Computed values

HSE06@PBE run on SnSi2 (space group I-4m2), -2.25% (001) biaxial strain (remark: doubtful: the step to a band edge, which was taken from another method's bands, may not hold here) finished: theoretical energy gap = 0.7 eV
PBE run on HfZrS4, sheet, +2% biaxial strain in its plane finished: electron affinity = 5.2 eV
PBE run on rock-salt NiO (remark: not the ground state; doubtful) finished: bulk elastic modulus = 169 GPa [measured: bulk modulus 205 GPa (bunsenite, single crystal, 298 K, adiabatic)]
PBE run on AlMnGd2O6 (space group R-3) finished: mean density of states in a window of roughly ±0.2 eV centred on EF = 0.364 states/eV per atom, spin polarization near EF = 99.07 %, maximum site-projected spin moment = 6.790 μ_B